Calculated properties

## HfO2:Sr (Pca2₁, 3.12% cation-site substitution, 1.56% of O sites vacant for charge balance), (111) film at -2% biaxial strain, one quasi-random Hf31SrO63 cell, uniform polarization reversal with oxygen crossing the cation planes, through Pbcm
HSE06 on r²SCAN+rVV10 geometries results
remark: not checked against measurements
barrier height for polarization switching: 165.9 meV per formula unit